DFT results

With r2SCAN+U, we obtain for Sr2TaMoO6 (space group Fm-3m) an average electron effective mass of 0.62 m₀. With DFT-r2SCAN, we obtain for Al2GeO4 (space group Ama2) an average electron effective mass of 1.00 m₀. With r2SCAN+U, we obtain for La4NiO8 (space group Cmmm) an average electron effective mass of 3.50 m₀. With r2SCAN+U+rVV10, we obtain for RbPbFeBr5 (space group C2/c) an average electron effective mass of 11.00 m₀. With DFT-r2SCAN, we obtain for Li3Ba2TaN4 (space group C2/c) an average electron effective mass of 1.20 m₀. With r2SCAN+U, we obtain for Li3MnSiO4(CO3) (space group P21/m) an average electron effective mass of 7.20 m₀. With r2SCAN+rVV10, we obtain for CsAgSrBr4 (space group P21/m) an average electron effective mass of 0.38 m₀. With DFT-r2SCAN, we obtain for CaPdO3 (space group R-3) an average electron effective mass of 5.00 m₀. With DFT-r2SCAN, we obtain for RaCaGe (space group P4/nmm) an average electron effective mass of 0.22 m₀. With r2SCAN+rVV10, we obtain for NaHg2InS4 (space group I-42m) an average electron effective mass of 0.16 m₀. Calculations on K4BiPu3S8 (space group R-3m) with r2SCAN+rVV10 yield an average electron effective mass of 14.00 m₀. With r2SCAN+rVV10, we obtain for RbIn3Br4 (space group Cmmm) an average electron effective mass of 0.35 m₀. Calculations on NaSeBr4 (space group P-1) with r2SCAN+rVV10 yield an average electron effective mass of 0.61 m₀. With DFT-r2SCAN, we obtain for Cs3PbCd2F9 (space group P-3m1) an average electron effective mass of 0.58 m₀. Calculations on Cs3RbZn2Ge2 (space group Pm) with DFT-r2SCAN yield an average electron effective mass of 0.68 m₀. Calculations on Cd2Si2As3P (space group C2) with DFT-r2SCAN yield an average electron effective mass of 0.20 m₀. With DFT-r2SCAN, we obtain for CdGaBO4 (space group I-4) an average electron effective mass of 0.37 m₀. With DFT-r2SCAN, we obtain for Li6BeO4 (space group P63mc) an average electron effective mass of 1.00 m₀. Calculations on Fr2OsBrClF4 (space group Fmm2) with DFT-r2SCAN yield an average electron effective mass of 26.00 m₀. Calculations on BaTeF6 (space group C2/m) with DFT-r2SCAN yield an average electron effective mass of 2.10 m₀. With r2SCAN+U, we obtain for Ba2MnPdO6 (space group R-3m) an average electron effective mass of 2.80 m₀. With DFT-r2SCAN, we obtain for BiTiTaO6 (space group P-31c) an average electron effective mass of 1.20 m₀. With r2SCAN+rVV10, we obtain for MgMn3Se4 (space group Pmn21) an average electron effective mass of 5.50 m₀. Calculations on FeGe2O4 (space group Imma) with r2SCAN+U yield an average electron effective mass of 1.10 m₀. With r2SCAN+rVV10, we obtain for ZrTeSe4 (space group C2/m) an average electron effective mass of 0.22 m₀. Calculations on Rb3K2TlCl6 (space group C2/m) with r2SCAN+rVV10 yield an average electron effective mass of 0.85 m₀. Calculations on Tl2AgCuI4 (space group I-42m) with r2SCAN+rVV10 yield an average electron effective mass of 0.47 m₀. Calculations on Na3CrRh2Se6 (space group C2/m) with DFT-r2SCAN yield an average electron effective mass of 0.56 m₀. Calculations on Ba3CaLa2Cu6O13 (space group Cm) with DFT-r2SCAN yield an average electron effective mass of 1.00 m₀. With DFT-r2SCAN, we obtain for AuVS2 (space group P63/mmc) an average electron effective mass of 0.40 m₀. Calculations on RbHgGaF6 (space group P312) with DFT-r2SCAN yield an average electron effective mass of 0.81 m₀. Calculations on Na2LiNp3Se6 (space group C2/m) with r2SCAN+rVV10 yield an average electron effective mass of 0.41 m₀.